Simulation summary

## CuAgHgSnSe4 (I-4)
SG4 results
mixing energy relative to Cu2HgSnSe4 and Ag2HgSnSe4 in the I-42m structure: -2.149 meV per atom